DFT results

Q: What does SCAN give for Cr2Hf2C3 (R3m) (+2% biaxial strain in the (10-10) plane) (remark: doubtful: the average over energy may be far from the value at the Fermi level itself, and can even change the other way)?
A: The density of states N(E) averaged over approximately E_F ± 0.2 eV is 0.264 states/eV per atom.

Task: estimate the PBEsol result for ScAg3As2O8 (C2/m) (under biaxial strain of +0.8% in the (100) plane) (remark: doubtful).
Answer: orientationally averaged effective hole mass (harmonic average) 3.015 m_0

Task: estimate the PBEsol+DMFT result for VRu3 (Pm-3m).
Answer: maximum dynamically screened moment of a d shell in the paramagnetic state 0.138 μB, largest instantaneous d-electron local moment 1.834 μB and quasiparticle mass enhancement 1.226

Q: What does rVV10 give for full-Heusler TiRu2Al?
A: The C44 is 93.25 GPa, the Poisson's ratio (Voigt–Reuss–Hill average) is 0.306, the speed of sound (longitudinal, polycrystalline) is 6.402 km s⁻¹, the polycrystalline transverse sound velocity is 3.385 km s⁻¹ and the Debye temperature Θ_D from the average sound velocity is 463.8 K.

Q: What does r2SCAN give for ordered Ga0.8Al0.2As (I-4) ((001) in-plane biaxial strain of +1.5%, no out-of-plane cell relaxation)?
A: The computed electronic band gap is 0.99 eV.
As measured, Ga0.8Al0.2As (alloy, F-43m) has a band gap of 1.76 eV (film, low temperature, -400 mV bias, photocurrent onset).

Task: estimate the optB88-vdW result for ZrTe2 (P-3m1).
Answer: density of states N(E) averaged over approximately E_F ± 0.2 eV 0.289 states/eV per atom and mean carrier speed at the Fermi energy 3.975 10⁵ m/s

Task: estimate the LDA (VWN) result for ZrSnSe4 (P2/m).
Answer: density of states N(E) averaged over approximately E_F ± 0.2 eV 0.289 states/eV per atom

Task: estimate the PET-MAD-S 1.6+D3(BJ) (machine-learned potential) result for AtIBr2 (Cmc21) (remark: doubtful: it relaxed to a cell whose proportions differ from the given one's by over 8%).
Answer: E_form -0.38 eV per atom